Calculated properties

| formula | symmetry | functional | theoretical least direct gap [eV] |
|---|---|---|---|
| LiBiSe$_{2}$ | No. 43 | HSE06 hybrid DFT | 1.06 |